crystal & case & theory & remark & average bond length for the stretching mode [angstrom] \\
\hline
Q³ α-cristobalite SiO₂(101) surface (4.9 SiOH nm⁻²) & band of the O-H stretch of hydrogen-bonded OH bonded to Hf (one mode per cell) at the reacting site after the step O-Hf(C5H5)(NMe2)(OH)* + H2O → O-Hf(C5H5)(OH)2* + HNMe2 (earlier: HfCp(NMe2)3 binds at O-H and loses NMe2 as HNMe2, then H2O replaces the grafted group's NMe2 with OH, releasing HNMe2), supercell cross-section 1.6 nm² & rev-vdW-DF2 & the product may have lower forms & 0.979 \\